DFT results

K2S3(110) (space group Cmc21) / r2SCAN+rVV10 / surface energy: 0.30 J/m2
CrCa3S5(21-31) (space group P63/mcm) / DFT (r2SCAN) (remark: perhaps lowered by a distortion) / surface energy: 0.62 J/m2
YNi5 (space group P6/mmm), (10-11) surface / DFT (r2SCAN) / surface energy: 2.18 J/m2
InTh2(111) (space group I4/mcm) / DFT (r2SCAN) / surface energy: 1.18 J/m2
luzonite-type Ga0.75Al0.25As(100) / DFT (r2SCAN) / surface energy: 0.96 J/m2
Fe4Sr4O11(100) (space group Cmmm) / DFT (r2SCAN) / surface energy: 1.26 J/m2
AlNi2Ca(0001) (space group P63/mmc), spin-unpolarized / DFT (r2SCAN) / surface energy: 1.07 J/m2
Cu4Ba3As4(41-1) (space group C2/m) / DFT (r2SCAN) / surface energy: 0.60 J/m2
NbSbO5(11-1) (space group Cc) / DFT (r2SCAN) / surface energy: 0.88 J/m2
InAs2Te4 (space group R-3m), (0001) surface / r2SCAN+rVV10 / surface energy: 0.19 J/m2
ZnAgMg4(111) (space group I422) / DFT (r2SCAN) / surface energy: 0.93 J/m2
Zr4CuAl (space group P-6m2), (11-20) surface / DFT (r2SCAN) / surface energy: 1.65 J/m2
ordered Ga0.5Al0.5Sb(01-18) (space group R3m) / DFT (r2SCAN) / surface energy: 0.61 J/m2
ZnLa6Si2(100) (space group Ama2) / DFT (r2SCAN) / surface energy: 0.85 J/m2
MnFe5 (space group Amm2), (011) surface / DFT (r2SCAN) / surface energy: 2.00 J/m2
GeTe(100) (space group Pnma) / r2SCAN+rVV10 / surface energy: 0.23 J/m2
MoBiO4(-111) (space group P-1) / DFT (r2SCAN) / surface energy: 0.33 J/m2
NiCo2Ge2(011) (space group Pmma) / DFT (r2SCAN) / surface energy: 1.67 J/m2
α-Mg2C3(110) / DFT (r2SCAN) / surface energy: 0.98 J/m2
La2SeF4(0001) (space group R-3m) / DFT (r2SCAN) / surface energy: 0.69 J/m2
Sc6MgNi2 (space group Immm), (110) surface, no spin / DFT (r2SCAN) / surface energy: 1.17 J/m2
Ti5CuBi3 (space group P63/mcm), (10-10) surface / DFT (r2SCAN) / surface energy: 0.96 J/m2
Mn2CoGe (space group Imm2), (100) surface / DFT (r2SCAN) / surface energy: 1.58 J/m2
ilmenite-type CuVO3 (space group R-3), (10-14) surface / r2SCAN+U / surface energy: 0.53 J/m2